Simulation summary

LiBS$_{2}$ (space group R3m, no. 160), at 4 gigapascals by AM05 -> directional harmonic mean hole mass ⟨1/m$_{h}$*⟩⁻¹ 0.791 mₑ